When Cd$_{3}$PCl$_{3}$ in P$\bar{3}$m1 is calculated with r²SCAN+rVV10 shifted to the HSE06 gap, the threshold energy for direct absorption of 1 per micrometer is 3.17 eV, the calculated offset of the absorption onset above the band gap is 0.25 eV, the threshold energy for direct absorption of 10 per micrometer is 4.22 eV, the optical absorption coefficient for vertical transitions at a wavelength of 589 nm is 0.00 per μm and the ideal solar cell efficiency for a 0.5 μm thick absorber with direct absorption only is 2.8 %. When Li$_{10}$B$_{14}$O$_{25}$Cl$_{2}$ in F23 is calculated with DFT (r2SCAN), the shear modulus G is 80.9 GPa, the Young's modulus is 194 GPa, the Poisson's ratio is 0.20, the density is 2.60 g/cm³, the modulus of hydrostatic compression is 107 GPa and the Ranganathan–Ostoja-Starzewski anisotropy index is 0.07. We ran DFT (r2SCAN) on Ba2MgPtO6 in Fm-3m and found that its shear modulus G is 76.2 GPa, its Young's modulus is 192 GPa, its Poisson's ratio is 0.26, its density is 7.40 g/cm³, its modulus of hydrostatic compression is 132 GPa and its Ranganathan–Ostoja-Starzewski anisotropy index is 0.08. When C$_{8}$H$_{16}$N$_{2}$O$_{3}$ in P$\bar{1}$ is calculated with r²SCAN+rVV10, the nearest-neighbour H–O distance is 0.97 angstrom, the nearest-neighbour H–N distance is 1.02 angstrom, the nearest-neighbour C–H distance is 1.09 angstrom, the nearest-neighbour C–O distance is 1.24 angstrom and the nearest-neighbour C–N distance is 1.33 angstrom. We ran DFT (r2SCAN) on Ag$_{5}$Pd$_{2}$Ba$_{4}$ in P2/m and found that its Ba 5d contribution to N(E$_{F}$) in states per eV per Ba atom is 0.49, its Pd 4d contribution to N(E$_{F}$) in states per eV per Pd atom is 0.13 and its Ag 4d contribution to N(E$_{F}$) in states per eV per Ag atom is 0.023. We ran DFT (r2SCAN) on Mo2IrB2 in Pnnm and found that its calculated E$_{gap}$ is 0.00 eV. When C13H20ClN3O2 in P-1 is calculated with r²SCAN+SOC, the spin-orbit-induced spin splitting in the valence band is 0.00 meV, the spin-splitting parameter α of the valence band is 0.00 eV Å, the spin-orbit-induced spin splitting in the conduction band is 0.00 meV and the k-linear conduction-band spin-splitting coefficient is 0.00 eV Å. We ran DFT (r2SCAN) on Rb2PdH4 in P42/mnm and found that its average net Bader charge per Rb atom is 0.82 e, its average net Bader charge per Pd atom is -0.09 e and its average net Bader charge per H atom is -0.39 e.